potassium cadmium trichloride [Pm-3m]
functional: PET-OMAD-S (machine-learned potential)
volume: 27.4 Å³/atom

platinum ditelluride [P-3m1]
functional: PW91
density of states within about 0.2 eV of the Fermi level: 0.418 states/eV per atom

Zn2SSe [Pmn2_1], +1.6% biaxial strain in (010), no Poisson relaxation
functional: DFT-PBEsol
energy relative to the unstrained cell: 5.310 meV/atom
mean in-plane stress, positive in tension: 2.477 GPa

MgMnO2 [P3m1]
functional: DFT-PBEsol
density: 3.670 g/cm³
mean distance to the nearest neighbour: 2.003 Å
lattice constant a: 3.279 Å
lattice constant c: 16.22 Å
mean distance from the Mn site to its 4 nearest neighbours: 2.038 Å

Ba2HfTiO6 [Fm-3m]
functional: DFT-PBEsol
static dielectric constant: 74.1
experiment: BaHf0.5Ti0.5O3 (alloy, Pm-3m): static permittivity 90 (film, approximate, after 700 °C anneal, on TiN)

iridium
functional: DFT-r2SCAN
bulk modulus: 379 GPa
experiment: bulk modulus 355 GPa (fcc, 300 K)

In4AuAlAs5P [Cm], fixed In4GaAlAs5P cell
functional: DFT-PBE
density of states within about 0.4 eV of the Fermi level: 0.300 states/eV per atom

In2Ga3Sb5 [R3m], +2% biaxial strain in the (0001) plane
functional: DFT-PBE
energy relative to the unstrained cell: 6.424 meV/atom
mean in-plane stress, positive in tension: 1.609 GPa

BiIn2SbTe6, nanosheet, +2% uniaxial strain along the shortest lattice vector
functional: DFT-PBE
energy relative to the unstrained cell: 1.056 meV/atom
uniaxial stress, positive in tension: 0.553 N/m

ReO3-type tungsten trioxide, fixed ReO3 cell
functional: DFT-PBE
mean distance to the nearest neighbour: 1.888 Å
mean distance from the W site to its 6 nearest neighbours: 1.888 Å

In6P3As2Sb [P-4m2], +4.5% [100]/[001] shear strain
functional: r2SCAN0
calculated smallest direct gap: 1.468 eV

alpha-cristobalite aluminum phosphate
functional: HSE06@PBE
calculated band gap: 7.49 eV
experiment: AlPO4 (phase not stated): optical gap 8.1 eV

Sc2HfCoB4 [C2/m]
functional: DFT-PBE
lattice constant a: 5.897 Å
lattice constant b: 12.19 Å
lattice constant c: 5.888 Å
β of the conventional cell: 105.7 °

Ga2AlBAs4 [Pm], -1.5% uniaxial strain along [100]
functional: DFT-PBE
lattice constant a: 5.483 Å
lattice constant b: 3.898 Å
lattice constant c: 7.849 Å
density: 4.721 g/cm³
mean distance to the nearest neighbour: 2.295 Å
shortest distance from Al to its first shell of neighbours: 2.437 Å

InGa2AlAs4 [P-4m2], under uniaxial strain of -3.6% in the [100] direction
functional: PET-OMAD-S+D3(BJ) (machine-learned potential)
volume: 23.0 Å³/atom

GeSi11 [P3m1], fixed PbSi11 cell
functional: DFT-HSE06
calculated band gap: 1.16 eV